TaNbC2 [P4/nmm], (100) surface, 4.7 Å film by HSE06 hybrid DFT => work function 4.05 eV
CaRhSb2 (calcium rhodium antimonide) [P4/nmm], (100) face, d_slab = 6.5 Å by BLYP => work function 3.56 eV
Ta-Pd compound Ta8Pd [I4/mmm], (100) face, d_slab = 4.8 Å by DFT (PBEsol) => work function 3.85 eV
HfTi2VSe8 (hafnium titanium vanadium selenide), chlorine-for-selenium substitution (Cl(Se)) (next to 1 Hf and 2 Ti) in a sheet, site fraction 1/16 by DFT (PBEsol) => work function 5.30 eV